First-principles data

When ZrSe (space group #63) is calculated with RPA@r²SCAN (remark: doubtful: it includes the strain energy of another functional's geometry), the enthalpy of formation is -1.5 eV/atom.
We ran PET-OMAD-S (machine-learned potential) on PbGe8Si3 (space group #156) and found that its cell volume per atom is 23 Å³ per atom.